Computed values

According to r2SCAN+rVV10, Al8AsN7 in F-43m has an electron effective mass of 0.29 electron masses.
At the DFT-r2SCAN level, monoclinic rubidium sodium lithium hydride (Rb2Na3LiH6) in C2, no. 5 shows an electron effective mass of 0.68 electron masses.
At the DFT-PBEsol level, trigonal barium hafnium vanadium oxide (BaHfV2O8) in P-3m1, no. 164 shows an electron effective mass of 1.13 electron masses.
According to DFT (LDA), rhombohedral Al4InP3As2 in R3m, no. 160 has an electron effective mass of 0.34 electron masses.
According to r2SCAN+rVV10, monoclinic GeC2O4 in C2/c, no. 15 (remark: doubtful) has an electron effective mass of 3.83 electron masses.
At the rVV10 level, tetragonal molybdenum tungsten sulfide (MoWS6) in P4cc, no. 103 shows an electron effective mass of 0.41 electron masses.
At the TASK level, Sr2PtSe in R-3m shows an electron effective mass of 0.31 electron masses.
According to BLYP+D3(BJ), Ba2MgS2I2 in I4/mmm has an electron effective mass of 0.43 electron masses.
At the DFT-HSE06 level, hexagonal CdCaOS in P63mc, no. 186 shows an electron effective mass of 0.28 electron masses.
According to DFT-r2SCAN, Pb4ZnS2Te3 in R3m has an electron effective mass of 0.61 electron masses.
According to DFT (LDA), GeSi9 in R3m has an electron effective mass of 0.26 electron masses.
At the DFT-r2SCAN level, tetragonal indium gallium aluminum antimonide (In3Ga2Al2Sb7) in I-4m2, no. 119 shows an electron effective mass of 0.04 electron masses.
At the N12 level, monoclinic La8Se11S in Pm, no. 6 shows an electron effective mass of 0.51 electron masses.
According to DFT-r2SCAN, orthorhombic Cd5S3SeTe in Imm2, no. 44 has an electron effective mass of 0.12 electron masses.
According to DFT-r2SCAN, monoclinic sodium indium oxide (Na5InO4) in C2/m, no. 12 has an electron effective mass of 0.37 electron masses.
At the DFT-r2SCAN level, BeNbOsGa in F-43m shows an electron effective mass of 0.58 electron masses.
At the DFT-r2SCAN level, monoclinic zinc tin oxide (ZnSnO3) in C2/m, no. 12 shows an electron effective mass of 0.25 electron masses.
According to DFT-PBEsol, trigonal LiCsTeCl6 in P312, no. 149 has an electron effective mass of 1.71 electron masses.
According to TASK, rhombohedral SrBa2H3O3Br3 in R3, no. 146 has an electron effective mass of 0.52 electron masses.
According to r2SCAN+D3(BJ), Cu2TeBr6 in R-3 has an electron effective mass of 0.62 electron masses.
According to DFT-PBEsol, tetragonal Ca2LiNTe in P4/mmm, no. 123 (remark: doubtful: the gap is so narrow that the bands may be inverted) has an electron effective mass of 0.23 electron masses.
At the mBJ level, triclinic SnMg2GeAsP3 in P1, no. 1 (remark: doubtful) shows an electron effective mass of 0.23 electron masses.
According to DFT-r2SCAN, ZnCd4Se5 in I-4 has an electron effective mass of 0.10 electron masses.
According to DFT-PBEsol, trigonal cadmium mercury zinc telluride (CdHgZn4Te6) in P3m1, no. 156 has an electron effective mass of 0.05 electron masses.
According to EV93, trigonal magnesium cadmium tin sulfide (MgCdSnS3) in P3m1, no. 156 has an electron effective mass of 0.30 electron masses.
According to DFT-PBEsol, Na2MgSiSe4 in I-42m has an electron effective mass of 0.19 electron masses.
At the DFT-r2SCAN level, rhombohedral sodium beryllium arsenide (NaBe4As3) in R-3m, no. 166 shows an electron effective mass of 0.32 electron masses.
According to DFT-r2SCAN, trigonal cadmium mercury zinc selenide (Cd2HgZnSe4) in P3m1, no. 156 has an electron effective mass of 0.06 electron masses.
At the DFT-PBEsol level, K3Na3H4F2 in Cm shows an electron effective mass of 0.62 electron masses.
At the optB88-vdW level, Hf2Lu2O7 pyrochlore shows an electron effective mass of 0.53 electron masses.
At the DFT-r2SCAN level, LiGaS2 in I-42d shows an electron effective mass of 0.37 electron masses.
At the DFT-PBEsol level, monoclinic Cs3At2IBr3Cl3 in Cm, no. 8 shows an electron effective mass of 0.75 electron masses.